Simulation summary

According to RPBE ΔSCF on r²SCAN+rVV10 geometries, a Ti atom (bonded to 4 N, and to Ir of the surface) of intact adsorbed Ti(NMe2)4 on adsorbate-free Ir(111) (θ = 0.98 nm⁻²) (remark: its lab check passed, but had no case like this; its calibration, in a metal, may not carry over; less sure for a transition metal in a compound) has a core-level Ti 2p3/2 binding energy (from the Fermi level, calibrated to one measured line) of 455.11 eV.
At the optB88-vdW//r²SCAN+rVV10 level, the reaction OH* + PhCOOH → C7H5O2* + H2O (PhCOOH = benzoic acid) on methylated amorphous SiO$_{2}$ with 2.8 Si-CH$_{3}$/nm² and 1.4 OH/nm² (model of SiOCH) (in-plane cell area 1.45 nm²) (remark: not checked against measurements; one patch of a glass that a learned potential made; the slab may have a lower form) shows a reaction energy (from the separated reactants to the adsorbed products) of -0.73 eV, a reaction energy (from the separated reactants to the separated products) of -0.19 eV and a desorption energy of the gaseous product of 0.54 eV.
According to PBE0-D3(BJ)//ωB97X-D3(BJ), the gas-phase bond fission of RuOF$_{4}$ yielding RuOF$_{3}$ + F (remark: not checked against measurements) has a bond dissociation energy at 0 K of 2.82 eV.
At the HSE06 ΔSCF on r²SCAN geometries level, an O atom (of a hydroxyl; neighbours Zn at 2.01 Å (which has 4 O), In at 2.26 Å (6 O), In at 2.29 Å (3 O); H at 0.972 Å; 0.97 Å from the defect) at interstitial H (charge -1; as a hydroxyl; nearest metals Zn at 2.4 Å, Ga at 2.6 Å, In at 2.6 Å, In at 2.7 Å and Ga at 2.9 Å) in low-density non-crystalline InGaZnO$_{4}$ (mass density 5.24 g/cm³) (remark: a learned potential made the glass; metals trap two of the electrons, and in HSE06 such forms are almost never as stable as charge +1; without the cell's charged background, about 0.2 eV higher per unit of positive charge) shows a core-level O 1s binding-energy shift (relative to its element's mean in the defect-free film) of 1.52 eV.